Calculated properties

When the gas-phase protolysis Ru(acac)2(CO)2 + CH3CH(CH3)OH → Ru(CH3CH(CH3)O)(acac)(CO)2 + Hacac (Hacac: acetylacetone (enol), acac: acetylacetonate) is calculated with ωB97X-D3(BJ), the Ru-O bond length in the first product (bond formed by the reaction) is 1.92 Å, the MBO(Ru–O) for the new bond in the first product is 0.88, the Ru Hirshfeld charge (first product) is 0.50 e, the new H–O bond length in the second product is 1.01 Å and the H–O Mayer bond order in the second product (new bond) is 0.86.